Computed values

| Crystal | Symmetry | Case | Theory | Vacuum work function [eV] |
|---|---|---|---|---|
| monoclinic Sn₃AgCa₃(113) slab | C2/m, monoclinic | - | r2SCAN meta-GGA | 3.77 |
| Hf4SiN2 | Cmcm | (110) surface | r2SCAN meta-GGA | 2.99 |